Computed values

## cubic Sc₂O₃ in Ia-3, #206, aluminum-vacancy pair (Al_{Sc}–V_{O}), charge +2, on the Sc site with 6 O at 2.08 to 2.16 Å, atom: Sc with 5 O at 1.97 to 2.10 Å, 2.3 Å from the defect
HSE06 ΔSCF on r2SCAN geometries results
remark: such values missed their lab check, which had only other elements
scandium 2p core-electron binding energy minus its value at the same site in the defect-free lattice: 0.44 eV
ΔE_B(Sc 2p) relative to the perfect-crystal Sc site average: 0.53 eV